Computed values

Cr4InNiSe8 [F-43m] was studied in DFT-r2SCAN, where its linear pressure coefficient of Eg equals 11.1 meV/GPa, its calculated change in band gap per unit volumetric strain equals -0.81 eV, its calculated dE_g^dir/d ln V equals -0.70 eV, its logarithmic volume derivative of the magnetic moment equals 0.56 and its B equals 72.7 GPa.

As2BiY4 [Cmcm] was studied in r²SCAN+rVV10, where its bulk resistivity times mean free path along the axis where the product is largest equals 89.4 ×10⁻¹⁶ Ω m² and its transport spin polarization equals 28 %.

Within DFT-r2SCAN, Ca3La2Rh2 [C2/m] is found to have an intraband plasma frequency of 2.13 eV, an rms band velocity at the Fermi level of 3.42 ×10⁵ m/s, a figure of merit ρ0λ of 39.2 ×10⁻¹⁶ Ω m², a plasma frequency along the direction where it is lowest of 1.95 eV, a largest principal value of ωp of 2.34 eV and a ρ × λ (best axis) of 32.0 ×10⁻¹⁶ Ω m².

AcGaSe3 [C2/m] was studied in r²SCAN+SOC, where its energy separation of the spin-split valence bands equals 0.00 meV, its coefficient α of the SOC-induced valence-band spin splitting equals 0.00 eV Å, its conduction-band spin splitting Δc equals 0.00 meV and its SOC-induced spin-splitting parameter α (conduction band) equals 0.00 eV Å.